First-principles data

crystal	space group	method	transition-state energy for splitting N2 by a learned potential, which relaxed the structures [eV]	adsorption energy of whole N2 by a learned potential, which relaxed the structures [eV]	energy of N2's fragments side by side by a learned potential, which relaxed the structures [eV]
(110) cubic Er1 Rh2 Y1 surface	Fm-3m	PET-MAD	0.53	-0.63	-0.71